Simulation summary

formula, space group, theory, density of states within about 0.4 eV of the Fermi level [states/eV per atom]
Y4TeSe2, "R-3m, #166", r2SCAN meta-GGA, 0.571